Compound & System & Method & Remark & Result \\
\hline
bare (0001)-oriented cobalt surface & ordered monolayer of the phosphonic acid C12H27O3P (R-PO(OH)2 → RPO3H* + ½ H2, R = dodecyl), coverage 4.76 molecules nm⁻², 1 per surface cell & rev-vdW-DF2 & - & number of gauche bonds in the tails 0 per cell; mean number of bonds to the surface 3 per molecule; mean bond length from the molecule's O to the surface's Co 2.15 Å \\
clean (100) facet of TiN & ordered monolayer of the thiol C11H24S (R-SH → RS* + ½ H2, R = undecyl), coverage 4.48 molecules nm⁻², 2 per surface cell & rev-vdW-DF2 & - & number of gauche bonds in the tails 0 per cell; mean number of bonds to the surface 2 per molecule; mean bond length from the molecule's S to the surface's Ti 2.62 Å \\
bare (100)-oriented copper surface & ordered monolayer of the carboxylic acid C12H24O2 (R-COOH → RCOO* + ½ H2, R = undecyl), coverage 5.26 molecules nm⁻², 2 per surface cell & rev-vdW-DF2 & - & number of gauche bonds in the tails 0 per cell; mean number of bonds to the surface 2.5 per molecule; mean bond length from the molecule's O to the surface's Cu 2.03 Å \\
clean (111) facet of Cu2O & ordered monolayer of the alcohol C18H38O (R-OH → RO* + H*, R = octadecyl, H* on a surface anion), coverage 3.23 molecules nm⁻², 1 per surface cell & rev-vdW-DF2 & a non-stoichiometric surface may be more stable; protons moved, so the layer isn't quite the equation's product; includes a rearrangement of the surface & number of gauche bonds in the tails 0 per cell; mean number of bonds to the surface 1 per molecule; bond length from the molecule's O to the surface's Cu 1.95 Å \\
bare (0001)-oriented ruthenium surface & ordered monolayer of the alcohol C8H18O (R-OH → RO* + ½ H2, R = octyl), coverage 4.54 molecules nm⁻², 2 per surface cell & rev-vdW-DF2 & - & number of gauche bonds in the tails 0 per cell; mean number of bonds to the surface 2.5 per molecule; mean bond length from the molecule's O to the surface's Ru 2.17 Å \\
bare α-Al2O3(0001) & ordered monolayer of the thiol C6H5F9S (R-SH → RS* + H*, R = 1H,1H,2H,2H-perfluorohexyl, H* on a surface anion), 2.56 molecules per nm², 1 per cell & rev-vdW-DF2 & - & number of gauche bonds in the tails 1 per cell; mean number of bonds to the surface 2 per molecule; bond length from the molecule's F to the surface's Al 2.04 Å; bond length from the molecule's S to the surface's Al 2.23 Å \\
(0001)-oriented alpha-quartz SiO2 substrate with 9.7 geminal surface hydroxyls per nm² & ordered monolayer of the aminosilane C15H35NOSi (O-H* + R-SiMe2(NMe2) → O-SiMe2R* + HNMe2, R = 11-hydroxyundecyl), coverage 3.25 molecules nm⁻², 2 per surface cell & rev-vdW-DF2 & - & number of gauche bonds in the tails 0 per cell; mean number of bonds to the surface 1 per molecule; mean bond length from the molecule's Si to the surface's O 1.69 Å \\
bare W(110) & ordered monolayer of the thiol C11H22S (R-SH → RS* + ½ H2, R = undec-10-enyl), 4.04 molecules per nm², 2 per cell & rev-vdW-DF2 & - & number of gauche bonds in the tails 0 per cell; mean number of bonds to the surface 3.5 per molecule; mean bond length from the molecule's S to the surface's W 2.58 Å \\
bare anatase TiO2(101) slab & ordered monolayer of the sulfonic acid C4H10O3S (R-SO3H → RSO3* + H*, R = butyl, H* on a surface anion), coverage 2.58 molecules nm⁻², 1 per surface cell & rev-vdW-DF2 & - & number of gauche bonds in the tails 0 per cell; mean number of bonds to the surface 2 per molecule; mean bond length from the molecule's O to the surface's Ti 2.09 Å \\
bare (110)-oriented tantalum surface & ordered monolayer of the carboxylic acid C19H38O2 (R-COOH → RCOO* + ½ H2, R = octadecyl), coverage 3.72 molecules nm⁻², 2 per surface cell & rev-vdW-DF2 & a carboxylate has bent over, and binds through its carbon too & number of gauche bonds in the tails 0 per cell; mean number of bonds to the surface 5.5 per molecule; mean bond length from the molecule's O to the surface's Ta 2.22 Å; mean bond length from the molecule's C to the surface's Ta 2.51 Å \\
bare Ag(111) & ordered monolayer of the phosphonic acid C8H19O3P (R-PO(OH)2 → RPO3H* + ½ H2, R = octyl), 3.97 molecules per nm², 2 per cell & rev-vdW-DF2 & - & number of gauche bonds in the tails 0 per cell; mean number of bonds to the surface 3 per molecule; mean bond length from the molecule's O to the surface's Ag 2.38 Å \\
bare (110)-oriented molybdenum surface & ordered monolayer of the phosphonic acid C18H39O3P (R-PO(OH)2 → RPO3H* + ½ H2, R = octadecyl), coverage 4.09 molecules nm⁻², 2 per surface cell & rev-vdW-DF2 & - & number of gauche bonds in the tails 0 per cell; mean number of bonds to the surface 3.5 per molecule; mean bond length from the molecule's O to the surface's Mo 2.33 Å \\
unmodified WO3(001) in the monoclinic phase & ordered monolayer of the thiol C8H18S (R-SH → RS* + H*, R = octyl, H* on a surface anion), coverage 3.69 molecules nm⁻², 2 per surface cell & rev-vdW-DF2 & protons moved, so the layer isn't quite the equation's product & number of gauche bonds in the tails 0 per cell; mean number of bonds to the surface 1 per molecule; mean bond length from the molecule's S to the surface's W 2.86 Å \\
bare monoclinic HfO2(001) & ordered monolayer of the amine C10H6F17N (R-NH2 → RNH2*, R = 1H,1H,2H,2H-perfluorodecyl), 2.53 molecules per nm², 2 per cell & rev-vdW-DF2 & includes a rearrangement of the surface & number of gauche bonds in the tails 0 per cell; mean number of bonds to the surface 1 per molecule; mean bond length from the molecule's N to the surface's Hf 2.33 Å \\
β-Si3N4(0001) (6.0 OH/nm², 6.0 NH/nm²) & ordered monolayer of the silanetriol C12H28O3Si (O-H* + R-Si(OH)3 → O-Si(OH)2R* + H2O, R = dodecyl), coverage 2 molecules nm⁻², 1 per surface cell & rev-vdW-DF2 & the silanes aren't cross-linked & number of gauche bonds in the tails 0 per cell; mean number of bonds to the surface 1 per molecule; bond length from the molecule's Si to the surface's O 1.65 Å \\
bare (111)-oriented gold surface & ordered monolayer of the phosphonic acid C12H27O3P (R-PO(OH)2 → RPO3H* + ½ H2, R = dodecyl), coverage 3.92 molecules nm⁻², 2 per surface cell & rev-vdW-DF2 & without the herringbone reconstruction & number of gauche bonds in the tails 0 per cell; mean number of bonds to the surface 2 per molecule; mean bond length from the molecule's O to the surface's Au 2.30 Å \\
bare Rh(111) & ordered monolayer of the thiol C18H38S (R-SH → RS* + ½ H2, R = octadecyl), 4.02 molecules per nm², 1 per cell & rev-vdW-DF2 & - & number of gauche bonds in the tails 0 per cell; mean number of bonds to the surface 3 per molecule; mean bond length from the molecule's S to the surface's Rh 2.50 Å \\